intermetallic AgCu5Al2 (space group Amm2, #38) by LAK (remark: doubtful: the k-mesh, or the interpolation on it, may be too coarse) -> density of states within about 0.2 eV of the Fermi energy 0.295 states/eV per atom
hafnium zirconium titanium sulfide (Hf2ZrTiS8) (space group P-42m, #111), at 10 GPa by LDA -> calculated bandgap energy 0.39 eV
GaAl2BAs4 (space group Cm) by GFN1-xTB (tight binding) -> volume 19.9 Å^3/atom
Pt by LDA -> density of states within about 0.2 eV of the Fermi energy 1.738 states/eV per atom, mean magnitude of the group velocity on the Fermi surface 4.406 10⁵ m/s, shear modulus (VRH average) 69.85 GPa, modulus of elasticity (Hill average) 194.6 GPa, c11 373.6 GPa, c12 267.5 GPa [lab value: shear modulus = 64 GPa (approximate, sample dependent), Young's modulus = 168 GPa (fcc), C11 = 358 GPa (fcc), C12 = 251 GPa (cubic, single crystal, 298 K)]
CsCl-type AuLu, +3% biaxial strain in the (001) plane by LAK (remark: doubtful) -> E(ε) − E(0) 10.50 meV/atom
intermetallic EuCo3Ag2 (space group P6/mmm, #191) by PBEsol -> total magnetic moment per atom 1.83 Bohr magnetons per atom
intermetallic TiW (space group Cmmm, #65), +2.4% shear strain between [010] and [100] by PBEsol -> lowest zone-center optical phonon frequency (negative if imaginary) 153.1 cm-1
NaPSeTe (space group R3m, #160) by PBEsol -> lowest zone-center optical phonon frequency (negative if imaginary) 93.43 cm-1, one-third of the trace of the high-frequency dielectric tensor 19.62, long-wavelength index of refraction (isotropic average) 4.430
L12 Pd3Fe (space group Pm-3m) by LDA -> volume 13.6 Å^3/atom
tin zinc oxide (Sn3ZnO4), two-dimensional structure, +4.5% biaxial strain in its plane by r2SCAN+rVV10 -> calculated bandgap energy 2.71 eV
GeSiO4 (space group Cmmm), +1% uniaxial strain along [100] by rigid-ion Morse (force field) -> volume 8.9 Å^3/atom
S2Se2TaV (space group P3m1, #156) by PBEsol -> total magnetic moment per atom 0.13 Bohr magnetons per atom
Ge2SbScTe5 (space group P3m1, #156) by rev-vdW-DF2 -> electron effective mass 0.26 m₀
ordered Sn0.125Si0.375Ge0.5 (space group P-43m, #215) by PET-OMat-S (machine-learned potential) -> shear modulus (VRH average) 43.68 GPa, modulus of elasticity (Hill average) 106.5 GPa, c11 105.7 GPa, c12 41.77 GPa, c44 53.85 GPa, Poisson's ratio (Hill) 0.219
magnesium phosphide (Mg3P2) (space group Pn-3m, #224), +1.5% biaxial strain in the (111) plane by r2SCAN -> E(ε) − E(0) 4.002 meV/atom, direction-averaged in-plane stress σip (positive for tension) 1.958 GPa
SSeTi (space group P-3m1, #164) by PBE+D3(BJ) -> bulk modulus K 45 GPa
C6PbSi5 (space group P3m1, #156) by GLLB-SC -> calculated bandgap energy 0.93 eV
ordered OsGe0.25Si0.75 (space group R3, #146), +3% biaxial strain in the (11-20) plane by HSE06@PBE (remark: doubtful: the step to a band edge, which was taken from another method's bands, may not hold here) -> calculated bandgap energy 0.67 eV
AlCu (space group R-3m) by r2SCAN -> density of states within about 0.2 eV of the Fermi energy 0.299 states/eV per atom
Sr6SiGeO2 (space group Pmma), Pmma order with 67% unlike pairs by AM05 (remark: doubtful: it includes the strain energy of another functional's geometry) -> E_f -1.35 eV atom⁻¹
L12 TaRh3 (space group Pm-3m) by PET-MAD-S 1.6 (machine-learned potential) -> polycrystalline P-wave velocity 5.538 km/s, speed of sound (shear waves, polycrystal) 3.195 km/s, Debye temperature from elastic wave velocities 433.4 K
Ag2BrH (space group P4/nmm, #129) by PBE -> hole eff. mass (directional harmonic avg.) 0.574 m₀
CdSe (space group Fm-3m) by PBEsol -> mass per unit volume 7.150 g/cc, average nearest-neighbor distance ⟨dNN⟩ 2.811 Å, cell parameter a 5.623 Å, mean bond length between the Se site and its 6 nearest neighbours 2.811 Å [lab value: CdSe (P63mc): density = 5.74 g/cm³ (300 K)]
lanthanum yttrium copper antimonide (LaYCu2Sb4) (space group P4mm, #99), -1.2% uniaxial strain along [100] by r2SCAN -> c-axis lattice parameter 10.38 Å, mass per unit volume 7.309 g/cc, average nearest-neighbor distance ⟨dNN⟩ 2.887 Å, shortest bond length from Y to its first coordination sphere 3.186 Å, longest Y bond length in the first coordination shell 3.333 Å, mean transverse strain ε_trans 0.417 %